DFT results

formula  space group  case  functional  remark  vertical emission energy for radiative hole capture at charge state -2 [eV]  vertical valence-band-to-defect transition energy, initial charge -1 [eV]
monoclinic HfO2  P21/c  Rh on Hf's site, net spin 0 μB at charge -1 and 1 μB at charge -2  HSE06  the host also self-traps holes; such energies were too low in their lab check  2.74  5.48